| Crystal | Symmetry | Theory | Result | measured |
|---|---|---|---|---|
| ScAu5 | C2/m | DFT (r2SCAN) | colour CIELAB (L*) 75; colour CIELAB (a*) 10; colour CIELAB (b*) 3; colour CIELAB (C*) 10 | - |
| Cu2AsPO7 | Cm | r2SCAN+U | largest spin moment within a sphere 0.75 μB; best other order less best altermagnet -7.4 meV per magnetic atom | - |
| UMoO5 | C2/c | r2SCAN+U | sizes of spin moments (with spin-orbit coupling, U) 0.18 μB; sizes of spin moments (with spin-orbit coupling, Mo) 1.01 μB; net spin moment (with spin-orbit coupling) 1.97 μB per formula unit | - |
| Cs3Pb2CuCl9 | P-3m1 | r2SCAN+rVV10 | magnetic moment 0.00 μB/atom | - |
| BaSn2O3 | Pnna | DFT (r2SCAN) | mean Bader charge (Ba) 1.60 e; mean Bader charge (Sn) 1.25 e; mean Bader charge (O) -1.37 e | - |
| Ti4IrZn3 | P4/mmm | DFT (r2SCAN) | states at the Fermi level 0.58 per eV per atom | - |
| CoNiSb4 | P2/m | DFT (r2SCAN) | mean interband ε2 from 800 to 2500 nm 20 | - |
| HfFeRuAl | F-43m | DFT (r2SCAN) | sizes of spin moments (with spin-orbit coupling, Fe) 1.84 μB | - |
| SrPdF4 | Fddd | DFT (r2SCAN) | energy above hull 74 meV/atom; cohesive energy 4.33 eV/atom; density 4.94 g/cm³ | SrPdF4 (KBrF4 type, I4/mcm): density = 5 g/cm³ (X-ray) |
| HfZr2In | P4/mmm | DFT (r2SCAN) | electrons per atom (filled shells, In 5p) 2.3; band centre from the Fermi level (filled shells, In 5p) -2.70 eV | - |
| KAuI2 | R-3m | r2SCAN shifted to the HSE06 gap with spin–orbit coupling | refractive index at 589 nm (across c) 1.66; refractive index at 589 nm (along c) 2.01 | - |
| BaRh2GaP | I4mm | DFT (r2SCAN) | interband ε2 (0.5 eV) 23; interband ε2 (0.75 eV) 26; interband ε2 (1 eV) 19; interband ε2 (1.25 eV) 18; interband ε2 (1.5 eV) 19; interband ε2 (2 eV) 13 | - |
| Fr2Li2GeO4 | P-1 | DFT (r2SCAN) | formation energy -1.92 eV/atom | - |
| Y2MgS4 | Pnma | r2SCAN with spin–orbit coupling | r2SCAN gap with the coupling 2.90 eV | Y2MgS4 (monoclinic): band gap = 2.38 eV |
| Sc2RuInC | P4/mmm | DFT (r2SCAN) | states at the Fermi level per eV per atom of its element (Sc 3d) 0.57; states at the Fermi level per eV per atom of its element (Ru 4d) 0.83; states at the Fermi level per eV per atom of its element (In 5s) 0.063; states at the Fermi level per eV per atom of its element (In 5p) 0.29; states at the Fermi level per eV per atom of its element (C 2p) 0.17 | - |
| NiRuGa2 | Fm-3m | DFT (r2SCAN) | electrons per atom (filled shells, Ga 4p) 2.2; band centre from the Fermi level (filled shells, Ga 4p) -4.85 eV | - |